* monoclinic BiSc6Se3 (#11), (100) slab: r2SCAN electron work function 3.2 eV
* Rb4MgCl6 (R-3c): TDDFT on the F centre (PBE0, in an embedded cluster) mean F-center absorption energy (TDDFT) 2.57 eV, TDDFT transition energy of the lowest F-center sub-band 2.288 eV, F-band splitting from TDDFT 0.59 eV
* monoclinic AgBaLi3 (#11), compare: mixture: RPBE Eg (RPBE) 0.00 eV
* monoclinic Se2SnY3 (#15): HSE06 with spin-orbit coupling HSE06 energy gap without minus with spin-orbit interaction 0.00 eV
* rhombohedral SbScTe3 (#160): r2SCAN+rVV10 heat of formation -0.8 eV per atom
* rhombohedral ordered Sr3Ta0.125Nb1.875O8 (#160): r2SCAN mean atomic volume 16 Å^3/atom
* TiRhSi (Pnma), (100) surface: r2SCAN specific surface energy 2.5 J/m2
* CuGa2O4 (I41/amd): r2SCAN+U computed smallest direct band-gap energy Eg,dir 1.68 eV
* Li2PdSb (Fm-3m), (111) surface: r2SCAN+rVV10 electron work function 3.9 eV
* LaNi2P2 (I4/mmm), (102) surface, no spin: PBEsol specific surface energy 1.2 J/m2
* tetragonal AgAlHg2Se4 (#121), (001) slab: r2SCAN+rVV10 E_vac − E_CBM (semilocal DFT) 4.99 eV, semilocal IP 5.49 eV
* tetragonal FeMn5 (#123): r2SCAN heat of formation 0.0 eV per atom
* monoclinic Cu2Te3Zr (#12): PBEsol heat of formation -0.5 eV per atom
* orthorhombic Si2Y (#63): r2SCAN B0 87 GPa
* tetragonal ordered CuGa0.5Al0.5S2 (#82), oxygen interstitial defect: the study of a defect (r2SCAN, against HSE06's band edges) E_form (mid-gap Fermi level, growth conditions favoring the defect) 2.63 eV, midgap interstitial formation energy E_form relative to the elemental phase -0.73 eV
* monoclinic BiLuO4 (#13), substitutional vanadium impurity at the bismuth site: the study of a defect in HSE06 (on r2SCAN's structures) donor level below the CBM (HSE06) 0.78 eV, HSE06 trap depth of the deepest defect level, relative to the nearest band edge 0.78 eV
* orthorhombic AuLaSi3Sr (#69), (110) slab: r2SCAN specific surface energy 1.0 J/m2
* monoclinic Lu31O64Y (#8): r2SCAN heat of formation -3.2 eV per atom
* monoclinic O9Rb2Ti4 (#12): r2SCAN total magnetic moment per atom 0.0 Bohr magnetons per atom
* tetragonal CdRe2Ti3 (#123): r2SCAN mean atomic volume 16 Å^3/atom
* Sr3B2S6 (C2/c): G0W0 with spin-orbit coupling computed E_gap 4.2 eV
* hexagonal Mg2Mn3O8 (#186), (0001) slab: r2SCAN+U (remark: may be polar) specific surface energy 1.1 J/m2
* Cd4TeSe2S (I-42m), (110) surface: HSE06, as a correction to r2SCAN+rVV10 ionization energy of the lowest-energy surface (HSE06) 6.13 eV, EA (HSE06) 4.50 eV
* orthorhombic CrLuO3, (100) slab, on: cation: r2SCAN+U (remark: with the H2O split) E_ads (H2O, metal/metalloid ion site) -2.47 eV, ΔΔE_ads(CO − H2O) at a metal/metalloid ion site 1.74 eV
* orthorhombic Ag3Al2Rb (#63): BEEF-vdW heat of formation -0.1 eV per atom
* Ti2CoRh (P4/mmm): r2SCAN total magnetic moment per atom 0.0 Bohr magnetons per atom
* Mg4VO5 (I4/m): r2SCAN+U computed smallest direct band-gap energy Eg,dir 2.55 eV
* Bi2AsS2 (C2/m): HSE06 computed E_gap 0.7 eV
* monoclinic AsIn3Se3 (#8): r2SCAN+rVV10 heat of formation -0.6 eV per atom
* Sc5Sb2 (Cmcm): a learned potential, on slabs that it relaxed and DFT didn't area-weighted surface energy of the Wulff shape (MLIP-relaxed slabs, no DFT relaxation) 1.23 J/m2, surface area share of the dominant form in the equilibrium morphology (slabs relaxed by ML potential, not DFT) 41 %, equilibrium morphology flatness from MLFF-optimised slabs without DFT re-optimisation 1.131, Wulff shape elongation (MLIP-relaxed slabs, no DFT relaxation) 1, Wulff shape sphericity (MLIP-relaxed slabs, no DFT relaxation) 0.92
* CaMg2F6 (C2/m): r2SCAN elongation of the Wulff shape 1.282, ECS flatness 1.02, area fraction of the dominant facet family in the Wulff shape 41 %, average surface energy γ_avg of the Wulff particle 0.64 J/m2, ΔEf (5 nm particle) -3.862 eV per atom, Wulff shape sphericity Ψ 0.90
* AgIn2SbTe2 (I-4m2), start: HSE06: G0W0 from HSE06 min. Eg^dir (G0W0, HSE06 start) 0.63 eV, excess of the smallest direct quasiparticle bandgap over the fundamental one in one-shot GW from HSE06 0.00 eV